Within r2SCAN, P on Si's site with added H near the interface of nitrided SiO2 on the polar faces of 4H-SiC (5.8 Å into the 4H-SiC from interface 1, the Si face, (0001), of 4H-SiC against nitrided SiO2) (remark: one site in one model; a metastable level in HSE06; the same calculation in HSE06 missed its lab check) is found to have a (+1/0) charge transition level above the VBM of 4H-SiC of 0.83 eV.